Calculated properties

A neutral W-on-Mo antisite (site 1 of 2) in a sheet of W3Mo2S10 (30-atom cell) was studied in HSE12s, where its IP equals 6.18 eV.
Within vdW-DF2, the (010) surface of Sn2GeSi (P21/m) (8.6 Å film, hydrogen-capped) is found to have an IP of 4.97 eV.